First-principles data

r2SCAN+rVV10 run on wurtzite CoO(0001) with 5.7 bridging OH per nm² (a model of cobalt's native oxide), reaction RuCpEt(CO)2 → C9H9O2Ru* + H* (by C-H scission; RuCpEt(CO)2 = dicarbonyl(cyclopentadienyl)(ethyl)ruthenium), 1.40 nm² cell finished: bond distance of the new H-O bond in the final state = 0.97 Å, bond distance of the new C-Co bond in the final state = 2.01 Å
r2SCAN+rVV10 run on hydroxylated rutile SnO2(110) with terminal and bridging OH at 4.7 and 4.7 per nm² respectively, reaction O-H* + RuO4 → O-RuO3(OH)*, 1.29 nm² cell (remark: includes a surface proton's move; sensitive to the slab's thickness; the product is barely a minimum) finished: bond distance of the new H-O bond in the final state = 0.99 Å, bond distance of the new Ru-O bond in the final state = 2.15 Å
r2SCAN+rVV10 run on Cu2O(100) with 5.6 bridging OH per nm² (a model of copper's native oxide), carrying the product of O-H* + Ru(EtCp)(NC4H4) → O-Ru(EtCp)* + pyrrole, reaction Ru(EtCp)* + H2 → RuH(EtCp)* + H* (with that H on an atom that held the fragment), 1.43 nm² cell (remark: the precursor's own reaction is doubtful) finished: bond distance of the new H-O bond in the final state = 0.97 Å, bond distance of the new Ru-H bond in the final state = 1.68 Å
r2SCAN+rVV10 run on methylated amorphous SiO2 (a model of SiOCH), with 2.8 Si-CH3 and 1.4 OH per nm², carrying the product of O-H* + Mo(cht)(CO)3 → O-Mo(CO)3(cht·H)*, reaction Mo(CO)3(cht·H)* + H2 → MoH(CO)3(cht·H)* + H* (with that H on an atom that held the fragment), 1.45 nm² cell (remark: a product has no bond to the surface, and might desorb; one patch of a glass that a learned potential made; other bonds change too; the precursor's own reaction is doubtful; the slab may have a lower form) finished: bond distance of the new H-O bond in the final state = 0.97 Å, bond distance of the new Mo-H bond in the final state = 1.74 Å
r2SCAN+rVV10 run on amorphous-like RuO2 layer on Ru(0001) with 3.8 surface OH per nm² (modelling Ru's native oxide), reaction O-H* + MoO2Br2 → O-MoOBr2(OH)*, 1.57 nm² cell (remark: one patch of a glass that a learned potential made; other bonds change too) finished: bond distance of the new H-O bond in the final state = 0.99 Å, bond distance of the new Mo-O bond in the final state = 1.91 Å
r2SCAN+rVV10 run on amorphous HfO2 with an OH density of 6.7 nm⁻², functionalized through Mo(cht)(CO)3 → Mo(cht)(CO)2* + CO, cht = cycloheptatriene, reaction Mo(cht)(CO)2* + H2 → MoH(cht)(CO)2* + H* (with that H on an atom that held the fragment, with further changes of bonds), 1.19 nm² cell (remark: one patch of a glass that a learned potential made; other bonds change too; the precursor's own reaction is doubtful; the reference surface relaxed to a lower form; the surface rearranged as it relaxed) finished: bond distance of the new H-O bond in the final state = 1.03 Å, bond distance of the new Mo-H bond in the final state = 1.76 Å
r2SCAN+rVV10 run on amorphous Al2O3 surface with an OH density of 7.2 nm⁻², reaction C10H23Si* + H2 → C10H24Si + H* at a full inhibitor layer of (dimethylamino)dimethyl(octyl)silane (bound by SiMe2(nOct)(NMe2) + H* → SiC10H23* + C2H7N; 2.7 per nm²), 1.11 nm² cell (remark: one patch of a glass that a learned potential made; the slab has a lower form) finished: bond distance of the new H-O bond in the final state = 0.96 Å
r2SCAN+rVV10 run on a-WO3 surface (4.1 OH nm⁻²) representing the native oxide of tungsten, reaction C5H13O2Si* + H2O → C5H14O3Si + H* at a full inhibitor layer of trimethoxy(propyl)silane (bound by Si(nPr)(OMe)3 + H* → SiC5H13O2* + CH4O; 2.0 per nm²), 1.46 nm² cell (remark: one patch of a glass that a learned potential made) finished: bond distance of the new H-O bond in the final state = 0.98 Å
r2SCAN+rVV10 run on amorphous Ta2O5 (4.7 OH per nm²) after chemisorption of MoO2(acac)2 as O-MoO2(acac)* at O-H* sites with release of acetylacetone (Hacac), reaction MoO2(acac)* + H2 → MoHO(OH)(acac)*, 1.27 nm² cell (remark: one patch of a glass that a learned potential made; the precursor's own reaction is doubtful; the reference surface relaxed to a lower form; the slab has a lower form) finished: bond distance of the new H-O bond in the final state = 0.96 Å, bond distance of the new Mo-H bond in the final state = 1.72 Å
r2SCAN+rVV10 run on Si0.5Ge0.5(100)-(2×1) slab with one H adsorbed on each atom of the surface dimers, reaction Si-H* + RuO4 → Si-(RuO4·H)*, 1.22 nm² cell (remark: one random arrangement of the alloy) finished: bond distance of the new H-O bond in the final state = 0.97 Å, bond distance of the new O-Si bond in the final state = 1.65 Å
r2SCAN+rVV10 run on Mo(110) + (2×1)-O(3-fold hollow) at θ = 1/2, reaction RuCp2 → C10H9Ru* + H* (by C-H scission, with the H going to the surface's O; RuCp2 = bis(cyclopentadienyl)ruthenium), 1.12 nm² cell finished: bond distance of the new H-O bond in the final state = 1.00 Å